Calculated properties

Q: What does PBE0 give for W on Hf's site next to interstitial H in monoclinic HfO2 (space group P21/c)?
A: The E(3+/2+) - E_VBM is 2.99 eV, the E(2+/+) - E_VBM is 3.64 eV, the E(+/0) - E_VBM is 3.83 eV and the E(0/-) - E_VBM is 5.08 eV.

Task: estimate the r2SCAN+rVV10 with HSE06 band edges result for N on Te's site in Cu2MgSiTe3S (space group Cm) (site 4b at 0.13 0.24 0.74, in the growth that favours it most) (remark: further charges may be stable).
Answer: ΔHf (EF = E_VBM + Eg/2) 2.55 eV

Q: What does DFT-r2SCAN give for a chemically disordered alloy of (TaxTi1−x)2GaC (x = 0.75) (space group P6_3/mmc)?
A: The mean first-shell distance R for Ta–C pairs is 2.17 Å and the mean first-shell distance R for Ti–C pairs is 2.13 Å.

Q: What does r2SCAN+rVV10 with HSE06 band edges give for substitutional carbon on the phosphorus site (C_P) in As1 Ca8 I4 P3 (space group R-3m)?
A: The E(+/0) - E_VBM is 0.38 eV, the E_CBM - E(+/0) is 1.89 eV, the E(0/-) - E_VBM is 1.15 eV and the E_CBM - E(0/-) is 1.12 eV.

Q: What does r2SCAN+rVV10 give for the (100) surface of SnBrCl (space group Pnma) (ending in Cl over Sn, from the bulk band edges)?
A: The ionization potential (IP) is 6.20 eV.

Task: estimate the r2SCAN+rVV10 result for a random alloy of W0.872Hf0.128S2 (space group R3m) (remark: The semilocal gap was 0.10 eV narrower at other k-points than at the end members' valleys, so the gap is too wide by about that).
Answer: formation energy from the elements -0.96 eV/atom

Task: estimate the r2SCAN+rVV10 with HSE06 band edges result for substitutional dysprosium on the magnesium site (Dy_Mg) in Mg2 S1 Te1 (space group P3m1) (1a site (0, 0, 0), most favorable growth conditions for the defect) (remark: further charges may be stable).
Answer: ΔHf (EF = E_VBM + Eg/2) 0.07 eV

Task: estimate the DFT-r2SCAN result for a neutral missing oxygen atom (v_O) in Mg3 Nb2 O8 (space group Cmce) (16g (0.24, 0.12, 0.49), oxygen-rich growth).
Answer: unrelaxed formation energy E_f 6.53 eV and total magnetic moment change ΔM 0.0 μ_B

Q: What does r2SCAN with HSE06 band edges give for Rh on Zn's site in ZnRh2Se4 (space group Fd-3m) (in the growth that favours it most)?
A: The charge-state -3 formation energy (EF at the VB maximum) is 4.62 eV.

Task: estimate the DD-RSH-CAM result for carbon in an interstitial position (C_i) in dysprosium oxide (Dy2O3) (space group Ia-3) (remark: further charges may be stable; 4f levels left out).
Answer: E(-/2-) - E_VBM 5.55 eV and E_CBM - E(-/2-) 1.36 eV

Q: What does DFT-HSE06 give for a chemically disordered alloy of AgxCu1−xAlO2 (x = 0.5) (space group R-3m)?
A: The calculated energy gap is 3.02 eV.

Task: estimate the DFT-HSE06 result for substitutional lanthanum on the strontium site (La_Sr) in Mg1 Sb2 Sr2 (space group Cmc2_1) (Wyckoff position 4a (0, 0.03, 0)).
Answer: E(+/0) - E_VBM 1.34 eV and E_CBM - E(+/0) 0.02 eV

Task: estimate the r2SCAN+rVV10 result for a neutral missing indium atom (v_In) in Al1 As3 In2 (space group I-4m2) (In-rich) (remark: ends as As on In's site beside a vacancy of As).
Answer: unrelaxed formation energy E_f 4.22 eV and total magnetic moment change ΔM 1 μ_B

Q: What does DFT-r2SCAN give for the Ge3 Ni1 Sr1 (001) surface (space group I4mm) (terminated by Ni over 2 Ge)?
A: The vacuum work function is 4.63 eV.

Q: What does DFT-HSE06 give for the Br9 Rb3 Sb2 (10-10) surface (space group P-3m1) (terminated by RbBr over 2 Br, from the bulk band edges)?
A: The conduction band minimum below the vacuum level is 3.29 eV.

Task: estimate the DFT-r2SCAN result for the Mo1 Pt3 Si4 (101) surface (space group Pnma) (terminated by Pt (out of Pt2Si) over PtSi (out of Pt2Si) and Pt2Si2).
Answer: γ_surf 2.04 J/m2

Task: estimate the DFT-r2SCAN result for the Al7 Au3 Dy1 (01-12) surface (space group R-3c) (terminated by Au over Al and Dy and, on the other side, terminated by Al over Al and AuAl).
Answer: averaged surface energy E_surf 1.39 J/m2 and azimuthally averaged mean surface stress (tensile > 0) 1.2 N/m

Q: What does r2SCAN with HSE06 band edges give for substitutional indium on the tin site (In_Sn) in Ag2 Ge1 S4 Sn1 (space group Pmn2_1)?
A: The E(+/0) - E_VBM is 0.73 eV, the E_CBM - E(+/0) is 1.46 eV, the E(0/-) - E_VBM is 0.94 eV and the E_CBM - E(0/-) is 1.25 eV.

Task: estimate the DFT-r2SCAN result for the H6 Mg1 Sr2 (10-10) surface (space group P-3m1) (terminated by H over Sr).
Answer: outward displacement of the outermost H atoms relative to the slab centre 0.03 Å

Task: estimate the DFT-r2SCAN result for the brownmillerite Ca2MnGaO5 (100) surface (space group Ima2) (terminated by O over Ca).
Answer: vacuum work function 2.52 eV

Q: What does r2SCAN with HSE06 band edges give for interstitial H in Ca2SnO4 (space group Imma) (in the growth that favours it most) (remark: further charges may be stable)?
A: The charge-state +1 formation energy (EF at the VB maximum) is -1.63 eV and the charge-state -1 formation energy (EF at the VB maximum) is 5.17 eV.

Q: What does DFT-r2SCAN give for the C6 Cs2 K1 N6 Rh1 (010) surface (space group P2_1/c) (terminated by N over CN and C)?
A: The calculated band gap at the surface is 5.30 eV.

Task: estimate the DFT-HSE06 result for the fluorine self-interstitial neighboring substitutional oxygen on the fluorine site (F_i–O_F) in fluorite calcium fluoride (remark: O_F–F_i(-2) is lower with its parts further apart; shallow levels aren't counted).
Answer: q_min (most negative stable charge) -2 e

Task: estimate the DFT-HSE06 result for Li on Zn's site next to interstitial F in InGaZnO4 (space group P2/m) (an ordered alloy) (remark: Li_Zn–F_i can rearrange into a lower defect).
Answer: E(-/2-) - E_VBM 1.49 eV and E_CBM - E(-/2-) 1.49 eV

Q: What does r2SCAN+U give for the (001) surface of CaFeO2 (space group P-421m) (ending in Ca over 2 O)?
A: The Fe magnetic moment (topmost sites, within atomic spheres) is 3.33 μ_B.

Task: estimate the DFT-r2SCAN result for the Mg4 Nb2 O9 (10-10) surface (space group P-3c1) (terminated by Mg2O2 over O).
Answer: ESS − EV (filled surface states) 0.17 eV and mean in-plane tensile surface stress -0.7 N/m

Q: What does r2SCAN+U give for a chemically disordered alloy of Sr2V0.75Sn0.25O4 (space group I4/mmm)?
A: The mean first-shell distance R for V–O pairs is 1.94 Å and the mean first-shell distance R for Sn–O pairs is 2.03 Å.

Task: estimate the DFT-HSE06 result for As on Si's site next to a vacancy of Si in 4H-SiC (space group P63mc) (remark: As_Si–v_Si can rearrange into a lower defect; v_Si(-4) may not be converged; v_Si can rearrange into a lower defect).
Answer: association energy (positive if bound) for n-type limit, EF = Ec 1.84 eV

Task: estimate the r2SCAN with HSE06 band edges result for a missing germanium atom (v_Ge) in Ge3 Mg2 O8 (space group C2/m) (2a site (0, 0, 0), most favorable growth conditions for the defect).
Answer: charge-state +3 formation energy (EF at the VB maximum) 4.67 eV, charge-state +2 formation energy (EF at the VB maximum) 5.27 eV, charge-state 0 formation energy (EF at the VB maximum) 6.70 eV, charge-state -3 formation energy (EF at the VB maximum) 14.05 eV and charge-state -4 formation energy (EF at the VB maximum) 17.92 eV

Task: estimate the DFT-HSE06 result for the Co2 Sn3 Te3 (01-12) surface (space group R-3) (terminated by 2 Sn over 2 Te, from the bulk band edges).
Answer: ionization potential (IP) 4.82 eV

Q: What does r2SCAN with HSE06 band edges give for interstitial F in Rb2NaHoF6 (space group I4/m) (in the growth that favours it most)?
A: The ΔHf (EF = E_VBM + Eg/2) is -0.48 eV.

Q: What does DFT-r2SCAN give for dilute substitutional boron on the selenium site (B_Se) in zirconium silicon selenide (ZrSiSe) (space group P4/nmm) (remark: with a chemical potential of -1.65 eV for the replaced atom)?
A: The enthalpy of dissolution of the solute from its elemental form is 2.03 eV.